Simulation summary

orthorhombic AuCa2 [#64] / HISS (remark: without LO-TO splitting) / ω_max(Γ) 175 cm^-1
monoclinic Ag2LuYSr2Se6 [#8] / PBEsol / K_0 56 GPa